Calculated properties

At the DFT-PBE level, the (100) surface of Ir2Pd in I4/mmm (5.5 Å film) shows a D(E) averaged from about 0.2 eV below to about 0.2 eV above E_F of 1.888 states/eV per atom.